Calculated properties

(0001)-oriented BaNi2V2O8 surface [R-3, #148] by r2SCAN+U -> surface energy γ 0.58 J m⁻²
(120)-oriented ThSiS4 surface [P2_1/c, #14] by PBEsol -> surface energy γ 0.40 J m⁻²